crystal & space group & functional & spectral reflectance R(λ) at 450 nm [%] & spectral reflectance R(λ) at 550 nm [%] & spectral reflectance R(λ) at 633 nm [%] & spectral reflectance R(λ) at 650 nm [%] \\
\hline
tetragonal SnAu3La2Ge4 & P-4m2, #115 & r2SCAN meta-GGA & 57 & 58 & 61 & 61 \\